Simulation summary

| Formula | Symmetry | Theory | Magnetic moment per atom [μ_B/atom] |
|---|---|---|---|
| Ba₄In₂O₅Cl₄ | No. 123 | DFT-r2SCAN | 0.00 |
| Cs₄I₃Br | No. 25 | DFT-HSE06 | 0.00 |